DFT results

Mn3Si (Fm-3m); Meep, on r2SCAN; wire-grid extinction ratio at 365 nm 45.6 dB; wire-grid transmittance at 365 nm 61 %
Sc6As5Te (C2/m); Meep, on r2SCAN; wire-grid extinction ratio at 365 nm 29.7 dB; wire-grid transmittance at 365 nm 65 %
Sc4SiN3 (P63/mmc); Meep, on r2SCAN; wire-grid extinction ratio at 365 nm 16.3 dB; wire-grid transmittance at 365 nm 67 %
YNiCuSi2 (I-4m2); Meep, on r2SCAN; wire-grid extinction ratio at 365 nm 28.6 dB; wire-grid transmittance at 365 nm 65 %